Simulation summary

With r2SCAN+rVV10 on rescaled rev-vdW-DF2 geometries, we obtain for Sc-terminated ScSi(010) with one Sc atom in the surface plane replaced by As (axes c < a < b, As relaxes off the site) (remark: the same calculation in rev-vdW-DF2 missed its lab check on pure metals; metastable, as the impurity lies over 1 eV lower away from the site) a ΔE_sub (As from AsH₃(g) − 3/2 H₂(g), Sc to Sc(s)) of 1.17 eV and an impurity segregation energy, E(this site) − E(same site type 4.8 Å deep) of -1.36 eV.
Calculations on a single tungsten solute atom on a substitutional site 5.4 Å below the (100) surface of copper with RPBE on rescaled rev-vdW-DF2 geometries (remark: the same calculation in rev-vdW-DF2 missed its lab check on pure metals) yield a ΔE_sub (W from W(s), Cu to Cu(s)) of 2.03 eV.
With rev-vdW-DF2, we obtain for a single silicon solute atom on a substitutional site 1.8 Å below the (100) surface of iridium (remark: this method missed its lab check on pure metals; the real surface reconstructs, unlike this one) a ΔE_sub (Si from Si(s), Ir to Ir(s)) of -0.43 eV and an impurity segregation energy, E(this site) − E(same site type 3.8 Å deep) of -0.30 eV.
Calculations on C substituting for one Mo atom at a depth of 4.1 Å in Si-terminated Mo₃Si(110) (C relaxes off the site) with RPBE on rescaled rev-vdW-DF2 geometries (remark: the same calculation in rev-vdW-DF2 missed its lab check on pure metals) yield a substitution energy E_subst with CH₄ gas minus 2 H₂ as the C source and solid Mo as the Mo sink of 4.47 eV.
With BEEF-vdW on rescaled rev-vdW-DF2 geometries, we obtain for P substituting for one Ti atom at a depth of 1.3 Å in Al-terminated Al₃Ti(110) (P relaxes off the site) (remark: the same calculation in rev-vdW-DF2 missed its lab check on pure metals) a ΔE_sub (P from PH₃(g) − 3/2 H₂(g), Ti to Ti(s)) of 1.76 eV and an impurity segregation energy, E(this site) − E(same site type 4.0 Å deep) of 0.11 eV.
With rev-vdW-DF2, we obtain for Pt in place of one Al atom 4.4 Å below the Al/Ir-terminated IrAl(110) surface (remark: this method missed its lab check on pure metals) a ΔE_sub (Pt from Pt(s), Al to Al(s)) of 3.43 eV.
Calculations on Zn substituting for one Co atom at a depth of 2.1 Å in Al/Co-terminated CoAl(110) with BEEF-vdW on rescaled rev-vdW-DF2 geometries (remark: the same calculation in rev-vdW-DF2 missed its lab check on pure metals) yield a formation energy of substitutional Zn on the Co site, referenced to solid Zn and ferromagnetic solid Co of 1.13 eV and an impurity segregation energy, E(this site) − E(same site type 4.1 Å deep) of -0.61 eV.
With r2SCAN+rVV10 on rescaled rev-vdW-DF2 geometries, we obtain for Ta in place of one Nb atom 3.3 Å below the Si-terminated NbSi2(10-12) surface (remark: the same calculation in rev-vdW-DF2 missed its lab check on pure metals) a ΔE_sub (Ta from Ta(s), Nb to Nb(s)) of 0.21 eV and an impurity segregation energy, E(this site) − E(same site type 4.1 Å deep) of -0.01 eV.
Calculations on In_Al in RuAl(100) (Al termination, depth 5.8 Å) with r2SCAN+rVV10 on rescaled rev-vdW-DF2 geometries (remark: the same calculation in rev-vdW-DF2 missed its lab check on pure metals) yield a ΔE_sub (In from InH₃(g) − 3/2 H₂(g), Al to Al(s)) of 0.05 eV.
Calculations on a single Ta-for-Si substitution in the terminating Co/Si plane of CoSi(100) with r2SCAN+rVV10 on rescaled rev-vdW-DF2 geometries (remark: the same calculation in rev-vdW-DF2 missed its lab check on pure metals; the slab may have a lower magnetic state; the clean slab may be magnetic) yield a ΔE_sub (Ta from Ta(s), Si to Si(s)) of 1.20 eV.
Calculations on Ru substituting for one Pt atom at a depth of 4.0 Å in Si-terminated PtSi(011) (axes b < a < c) with RPBE on rescaled rev-vdW-DF2 geometries (remark: the same calculation in rev-vdW-DF2 missed its lab check on pure metals) yield a ΔE_sub (Ru from Ru(s), Pt to Pt(s)) of -0.16 eV.
Calculations on Mg in place of one Co atom 0.7 Å below the Si-terminated CoSi2(111) surface (Mg relaxes off the site) with RPBE on rescaled rev-vdW-DF2 geometries (remark: the same calculation in rev-vdW-DF2 missed its lab check on pure metals; the thin clean slab is slightly more stable with its upper planes slid) yield a formation energy of substitutional Mg on the Co site, referenced to solid Mg and ferromagnetic solid Co of 1.29 eV.
Calculations on Hf_Ni in NiSi(111) (Ni/Si-terminated, site depth 0.5 Å) (axes b < a < c) with rev-vdW-DF2 (remark: this method missed its lab check on pure metals; metastable, as a structure with a displaced host atom lies lower) yield a formation energy of substitutional Hf on the Ni site, referenced to solid Hf and ferromagnetic solid Ni of 0.32 eV.
With RPBE on rescaled rev-vdW-DF2 geometries, we obtain for a single carbon solute atom on a substitutional site 4.6 Å below the (100) surface of tungsten (C relaxes off the site) (remark: the same calculation in rev-vdW-DF2 missed its lab check on pure metals) a substitution energy E_subst with CH₄ gas minus 2 H₂ as the C source and solid W as the W sink of 4.39 eV.
With BEEF-vdW on rescaled rev-vdW-DF2 geometries, we obtain for Ag in place of one Ni atom 0.7 Å below the Si-terminated NiSi2(111) surface (Ag relaxes off the site) (remark: the same calculation in rev-vdW-DF2 missed its lab check on pure metals) a formation energy of substitutional Ag on the Ni site, referenced to solid Ag and ferromagnetic solid Ni of 2.09 eV.
Calculations on Ag in place of one Rh atom 2.2 Å below the stepped Rh(211) surface with RPBE on rescaled rev-vdW-DF2 geometries (remark: the same calculation in rev-vdW-DF2 missed its lab check on pure metals) yield a ΔE_sub (Ag from Ag(s), Rh to Rh(s)) of 1.00 eV and an impurity segregation energy, E(this site) − E(same site type 4.5 Å deep) of -0.17 eV.
With r2SCAN+rVV10 on rescaled rev-vdW-DF2 geometries, we obtain for Pt substituting for one Ta atom at a depth of 4.2 Å in Si-terminated TaSi₂(101̄2) (remark: the same calculation in rev-vdW-DF2 missed its lab check on pure metals) a ΔE_sub (Pt from Pt(s), Ta to Ta(s)) of 1.83 eV.
With rev-vdW-DF2, we obtain for C in place of one Si atom in the top plane of the Si/Ti-terminated TiSi(210) surface (axes b < c < a) (remark: this method missed its lab check on pure metals) a substitution energy E_subst with CH₄ gas minus 2 H₂ as the C source and solid Si as the Si sink of 2.38 eV and an impurity segregation energy, E(this site) − E(same site type 5.0 Å deep) of -0.44 eV.
Calculations on Hf in place of one Al atom 4.9 Å below the Al/Sc-terminated Al3Sc(111) surface with BEEF-vdW on rescaled rev-vdW-DF2 geometries (remark: the same calculation in rev-vdW-DF2 missed its lab check on pure metals) yield a ΔE_sub (Hf from Hf(s), Al to Al(s)) of 1.20 eV.
With r2SCAN+rVV10 on rescaled rev-vdW-DF2 geometries, we obtain for Sb in place of one Al atom 4.7 Å below the Al(111) surface (remark: the same calculation in rev-vdW-DF2 missed its lab check on pure metals) a ΔE_sub (Sb from SbH₃(g) − 3/2 H₂(g), Al to Al(s)) of -0.10 eV.
Calculations on Cl substituting for one Zr atom at a depth of 4.3 Å in Si-terminated ZrSi₂(021) (axes c < a < b, Cl relaxes off the site) with BEEF-vdW on rescaled rev-vdW-DF2 geometries (remark: the same calculation in rev-vdW-DF2 missed its lab check on pure metals) yield a Cl-for-Zr substitutional energy with μ(Cl) = E(HCl, gas) − ½E(H₂, gas) and μ(Zr) = E(solid Zr) per atom of 6.27 eV and an impurity segregation energy, E(this site) − E(same site type 4.6 Å deep) of 0.65 eV.
Calculations on Nb in place of one Mo atom 2.1 Å below the Mo(110) surface with BEEF-vdW on rescaled rev-vdW-DF2 geometries (remark: the same calculation in rev-vdW-DF2 missed its lab check on pure metals) yield a ΔE_sub (Nb from Nb(s), Mo to Mo(s)) of -0.38 eV and an impurity segregation energy, E(this site) − E(same site type 4.4 Å deep) of 0.02 eV.
With BEEF-vdW on rescaled rev-vdW-DF2 geometries, we obtain for a single phosphorus solute atom on a substitutional site 2.3 Å below the (111) surface of palladium (P relaxes off the site) (remark: the same calculation in rev-vdW-DF2 missed its lab check on pure metals) a ΔE_sub (P from PH₃(g) − 3/2 H₂(g), Pd to Pd(s)) of -1.37 eV and an impurity segregation energy, E(this site) − E(same site type 4.5 Å deep) of -0.29 eV.
With rev-vdW-DF2, we obtain for Mg substituting for one Ni atom at a depth of 4.2 Å in Al/Ni-terminated NiAl(110) (remark: this method missed its lab check on pure metals) a formation energy of substitutional Mg on the Ni site, referenced to solid Mg and ferromagnetic solid Ni of 2.10 eV.